{"formula": "Co0.746Cu0.254", "sg": "Fm-3m", "case": "chemically disordered alloy", "xc": "r2SCAN", "average volume per atom [Å3/atom]": 11.0}
{"formula": "trigonal C1 Hf2 N4", "sg": "P-3m1", "case": "(01-11) facet, top layer N, then N and Hf2C, from the bulk band edges", "xc": "r2SCAN", "electron affinity [eV]": 2.98}
{"formula": "cubic Ba1 Ca1 Sr2", "sg": "Fm-3m", "case": "(1 1 0) facet, top layer Ba1 Ca1 Sr2, then Ba1 Ca1 Sr2", "xc": "r2SCAN", "surface energy [J m⁻²]": 0.40}
{"formula": "CsSbH2Cl8", "sg": "P-1", "case": "Cs vacancy, in equilibrium with the phases into which the crystal would decompose", "xc": "r2SCAN+rVV10 with HSE06 band edges", "remark": "further charges may be stable", "E_form (E_F at midgap) [eV]": 0.71}
{"formula": "MgZnS2", "sg": "Pmc21", "case": "Fe on Mg's site, in the growth that favours it most", "xc": "r2SCAN with HSE06 band edges", "formation energy (charge +1, Fermi level at VBM) [eV]": -1.21, "formation energy (charge 0, Fermi level at VBM) [eV]": 0.23, "formation energy (charge -1, Fermi level at VBM) [eV]": 3.71}
{"formula": "HgCd2SeS2", "sg": "Cmc21", "case": "Tb on Hg's site, in the growth that favours it most", "xc": "r2SCAN+rVV10 with HSE06 band edges", "E_form (E_F at midgap) [eV]": 0.65}
{"formula": "rhombohedral Nb1 S1 Se1", "sg": "R3m", "xc": "r2SCAN+rVV10", "energy cost of exfoliation per unit area (ΔE_exf) [meV/Å²]": 23.2, "per-atom exfoliation energy [meV atom⁻¹]": 77, "vacuum level shift ΔE_vac across the layer [eV]": 0.25, "geometric thickness of one layer (without vdW radii) [angstrom]": 3.24}
{"formula": "trigonal Fe5 Si1", "sg": "P-3m1", "case": "(0001) facet, top layer half a layer of Si, then Fe", "xc": "r2SCAN", "surface energy [J m⁻²]": 2.36}
{"formula": "trigonal Ba1 Ir1 O6 Sb1", "sg": "P312", "case": "(10-10) facet, top layer half a layer of BaO2, then Ir, from the bulk band edges", "xc": "r2SCAN", "electron affinity [eV]": 4.12}
{"formula": "hexagonal Bi2 Tl1", "sg": "P6/mmm", "case": "(10-10) facet, top layer half a layer of Tl, then Bi", "xc": "r2SCAN+rVV10", "half the trace of the surface stress tensor (tensile positive) [N/m]": 0.1}
{"formula": "orthorhombic Cd1 Hg1 S2", "sg": "Pmn21", "xc": "r2SCAN+rVV10 with HSE06 band edges", "p-type doping limit above the VBM [eV]": -0.12, "n-type doping limit below the CBM [eV]": -0.60}
{"formula": "orthorhombic Ag1 Cl2 S1 Sb1", "sg": "Cmcm", "xc": "r2SCAN+rVV10", "average volume per atom [Å3/atom]": 23.4}